{"compound": "thallium antimony ditelluride", "space_group": "R-3m", "method": "r2SCAN+rVV10", "Vzz at the Te nucleus [×10²¹ V/m²]": -1.40, "EFG asymmetry (Te)": 0.00}
{"compound": "Sr2Fe2Ge2N", "space_group": "C2/m", "method": "r2SCAN", "Vzz at the Ge nucleus [×10²¹ V/m²]": 10.0, "EFG asymmetry (Ge)": 0.38, "magnitude of e²qQ/h at the Ge site [MHz]": 47.4, "highest ν_NQR(Ge) [MHz]": 7.80, "Vzz at the N nucleus [×10²¹ V/m²]": -1.75, "EFG asymmetry (N)": 0.26}